Calculated properties

[HSE06] antimonselite (antimony selenide), iodine-on-selenium substitution (ISe), on the 4c site with 3 Sb neighbours at a mean 2.76 Å: nearest-neighbour distance dNN of I (neighbour: Sb), charge +1 = 3.07 Å, off-center displacement of I (charge state +1) = 0.24 Å, nearest-neighbour distance dNN of I (neighbour: Sb), charge -1 = 3.07 Å, off-center displacement of I (charge state -1) = 0.28 Å